r2SCAN+rVV10 gives NaHgCl3 (Pnma) a density of 4.35 g/cc, a signed distance to the hull of all other phases (positive above) of 26 meV per atom and a cohesive energy of 2.50 eV per atom.